1. zinc-blende cadmium(II) sulfide: PBEsol bulk modulus 62 GPa [measured: CdS (P63mc): bulk modulus = 61.5 GPa]
2. La3ZnO4 (P-43m): MACE-MPA-0 (machine-learned potential) bulk modulus 79 GPa